crystal	system	functional	remark	result
bare TiN(100) slab	reaction PC4H10O3* → C4H8 + PH2O3* at a full inhibitor layer of butylphosphonic acid (bound by BuPO3H2 → PC4H10O3* + ½ H2; 5.6 per nm²), cell footprint 1.78 nm²	rev-vdW-DF2//r2SCAN+rVV10	r2SCAN+rVV10 missed its lab check on layers' densities and losses; other bonds change too; the saddle may be that of another motion	E_a 4.24 eV
hydroxyl-covered (-111) face of monoclinic-phase HfO2 with 2.3 singly coordinated and 2.3 bridging OH species per nm²	reaction O-H* + MoCl5 → O-MoCl4* + HCl (with that O pulled off the surface), cell footprint 1.31 nm²	r2SCAN+rVV10	this method missed its lab check on barriers; a lower path may exist; includes a rearrangement of the surface; other bonds change too	energy barrier with respect to the adsorbed state 1.20 eV
low-cristobalite SiO2(101) carrying 4.9 surface-bound NH2 species per nm²	reaction N-H* + Hf(MeCp)2Me(OMe) → N-Hf(MeCp)2(OMe)* + CH4 (Hf(MeCp)2Me(OMe) = methoxo(methyl)bis(methylcyclopentadienyl)hafnium), cell footprint 1.63 nm²	HSE06-D3(BJ)//r2SCAN+rVV10	r2SCAN+rVV10 missed its lab check on barriers; the slab has a lower form; the surface is metastable, as it has a lower form	energy barrier with respect to the adsorbed state 1.42 eV; ΔE‡ relative to the separated reactants 0.38 eV